| Formula | Symmetry | System | Theory | Remark | Result |
|---|---|---|---|---|---|
| orthorhombic In$_{2}$PSb(010) surface | #46 | 11.0 Å thick | GGA-PBEsol | - | electron affinity 4.15 eV |
| orthorhombic In$_{2}$SnMoO$_{8}$ | #65 | neutral point defect Mo$_\text{In}$, supercell of 24 atoms | r²SCAN | - | mean outward relaxation of the nearest neighbours around the defect -0.162 angstrom; greatest distance moved by any host atom 0.228 angstrom |
| monoclinic PtS$_{2}$Cl$_{2}$ | #12 | - | rVV10 | doubtful | hole conductivity effective mass (directional harmonic mean) 1.143 mₑ |
| Fe2Pt3 | Fdd2 | (010) surface, 12.9 Å film | HSE | doubtful: it includes the strain energy of another functional's geometry | surface formation energy 1.74 J m-2 |
| orthorhombic Sc$_{2}$ZrCoCu$_{2}$Al$_{3}$(010) surface | #38 | 11.3 Å thick | HISS | - | D(E) averaged from about 0.2 eV below to about 0.2 eV above E$_{F}$ 0.452 states/eV per atom |
| monoclinic Pb$_{3}$Sn$_{3}$TeSe$_{5}$ | #8 | - | r²SCAN | doubtful: it includes the strain energy of another functional's geometry | heat of formation -0.51 eV/atom |
| GaAl3PAs3 | Amm2 | - | AM05 | - | theoretical width of the largest electronic gap close to E$_{F}$ 1.184 eV; theoretical E$_{gap}$ (HOMO-LUMO) 1.184 eV |
| Y2Pd2Cu3 | C2/m | (100) surface, 8.9 Å film | r²SCAN | - | D(E) averaged from about 0.2 eV below to about 0.2 eV above E$_{F}$ 0.503 states/eV per atom |
| orthorhombic NiO$_{2}$F(110) surface | #20 | 4.0 Å thick | r²SCAN | - | workfunction 5.79 eV |
| KOsOBr4 | C2/m | - | vdW-DF-cx | doubtful | atomic volume 24.7 Å³/atom |
| tetragonal HfSb$_{2}$ | #140 | point defect Ta$_\text{Hf}$, sublattice concentration 1/8 | PET-MAD-S 1.6 (machine-learned potential) | - | substitution energy E$_{sub}$ 1.16 eV |
| MgHg4SeTe4 | Imm2 | (100) surface, 9.1 Å film | HISS | - | theoretical bandgap 1.72 eV |